Calculated properties

We ran hybrid DFT (HSE06) on the (110) surface of CaY2Se4 (Imma) (11.6 Å film) and found that its ionization energy is 5.81 eV.

When an atomically thin sheet of In$_2$SSe$_2$ (C2/m, monoclinic) (1 layer thick) is calculated with r2SCAN+D3(BJ), the ionization energy is 6.46 eV.

We ran vdW-DF3-opt2 on an atomically thin sheet of HfSSe (Cm, monoclinic) (number of layers: 2) and found that its ionization energy is 5.97 eV.

When the SrZnAsF(100) surface (P4/nmm, tetragonal) (thickness t = 6.1 Å) is calculated with hybrid DFT (HSE06), the ionization energy is 3.88 eV.

When the (0001) surface of NiGeO3 (R-3) (13.6 Å film) is calculated with HISS, the ionization energy is 7.02 eV.

When the MgZn$_2$O$_3$(010) surface (Cc, monoclinic) (thickness t = 14.5 Å) is calculated with hybrid DFT (HSE06), the ionization energy is 6.57 eV.

When the In$_2$GaAsSb$_2$(100) surface (I-4m2, tetragonal) (thickness t = 4.4 Å) is calculated with hybrid DFT (HSE06), the ionization energy is 5.12 eV.

We ran DFT (LDA) on the Cs$_2$NiH$_4$(100) surface (I4/mmm, tetragonal) (thickness t = 6.1 Å) and found that its ionization energy is 2.79 eV.

When the RbTlAu$_2$I$_4$(001) surface (I222, orthorhombic) (thickness t = 13.0 Å) is calculated with SCAN+rVV10 (remark: doubtful: the result may owe much to the strain of another method's geometry), the ionization energy is 6.26 eV.

When the In$_2$Ga$_3$N$_3$As$_2$(010) surface (Cm, monoclinic) (thickness t = 7.2 Å) is calculated with DFT (PBEsol), the ionization energy is 5.15 eV.

When the (110) face of BeH$_2$ (beryllium dihydride) (I-42d, tetragonal) (thickness t = 5.6 Å) is calculated with mTASK, the ionization energy is 8.59 eV.

When the (100) surface of AcZn2VN4 (I-42m) (10.7 Å film) is calculated with BEEF-vdW, the ionization energy is 5.24 eV.

We ran hybrid DFT (HSE06) on the Ga$_3$N$_2$P(11-20) surface (P3m1, trigonal) (thickness t = 5.1 Å) and found that its ionization energy is 5.67 eV.

When the (10-10) surface of Cd5ZnS2Se4 (P31m) (12.6 Å film) is calculated with hybrid DFT (HSE06), the ionization energy is 6.42 eV.

When a (010)-oriented film of SrSn$_2$Se$_3$ (around 11 Å in thickness, indices relative to the ordered structure's axes, outermost Se exchanged for Te) is calculated with DFT (r2SCAN) (remark: doubtful: this method may have relaxed the cell to another structure than the given one), the ionization energy is 4.96 eV.

When a neutral Br-on-Y antisite in a sheet of YBr3 (32-atom cell) is calculated with DFT (LDA), the ionization energy is 6.61 eV.

When the RbCdIrCl$_6$(11-20) surface (P312, trigonal) (thickness t = 13.0 Å) is calculated with TASK, the ionization energy is 6.50 eV.

When an atomically thin sheet of ZrS$_3$ (zirconium trisulphide) (P2$_1$/m, monoclinic) (1 layer thick) is calculated with r2SCAN+D3(BJ), the ionization energy is 6.30 eV.

When the ordered Na$_{0.5}$Li$_{0.5}$O(11-20) surface (P6$_3$/mmc, hexagonal) (thickness t = 4.9 Å) is calculated with WC, the ionization energy is 3.20 eV.

When an atomically thin sheet of ordered MoS$_{0.5}$Se$_{0.5}$Te (Cm, monoclinic) (number of layers: 2) is calculated with SCAN+rVV10 (remark: doubtful), the ionization energy is 5.26 eV.

When the (100) surface of NbAsO5 (P4/n) (6.6 Å film) is calculated with DFT (PBEsol), the ionization energy is 8.10 eV.

When the FrLuS$_2$(11-20) surface (R-3m, rhombohedral) (thickness t = 9.9 Å) is calculated with DFT (PBEsol), the ionization energy is 3.93 eV.

When the β-LAH(001) surface (thickness t = 13.0 Å) is calculated with DFT (PBEsol), the ionization energy is 6.39 eV.

We ran DFT (PBEsol) on the KMg$_2$Cd$_2$As$_3$(11-20) surface (R-3m, rhombohedral) (thickness t = 8.8 Å) and found that its ionization energy is 4.46 eV.

When the (001) surface of LaSeO3F (P21/m) (13.4 Å film) is calculated with hybrid DFT (HSE06), the ionization energy is 6.16 eV.

When the K$_2$Ag$_2$GeSe$_4$(001) surface (Fddd, orthorhombic) (thickness t = 10.7 Å) is calculated with MS0, the ionization energy is 4.97 eV.

When a (110)-oriented film of ordered In$_{0.5}$Ga$_{0.5}$As (t ≈ 8 Å, outermost As atoms replaced with P) is calculated with MS0, the ionization energy is 5.33 eV.

When the (100) face of YNiO$_3$ (yttrium nickelate) (Pnma, orthorhombic) (thickness t = 5.5 Å) is calculated with DFT (PBEsol), the ionization energy is 5.45 eV.

We ran vdW-DF on an atomically thin sheet of CrSCl (chromium thiochloride) (Pmmn, orthorhombic) (number of layers: 2) and found that its ionization energy is 6.45 eV.

We ran hybrid DFT (HSE06) on the (100) surface of BaAgSF (P4/nmm) (8.4 Å film) and found that its ionization energy is 4.49 eV.

We ran hybrid DFT (HSE06) on a neutral selenium vacancy (site 3 of 3) in a sheet of ordered In$_{0.5}$Ga$_{0.5}$Se$_{0.75}$Te$_{0.25}$ (32-atom simulation cell) (remark: doubtful) and found that its ionization energy is 5.88 eV.

When an atomically thin sheet of NbSe$_2$Br$_2$ (C2/m, monoclinic) (1 layer thick) is calculated with MS1, the ionization energy is 5.44 eV.